DFT results

Task: estimate the r2SCAN result for cubic Mo2Ni3P [P4332].
Answer: E_form -0.3 eV atom⁻¹

Q: What does r2SCAN give for Zr3BeB5 [P-62m]?
A: The E_form is -0.9 eV atom⁻¹.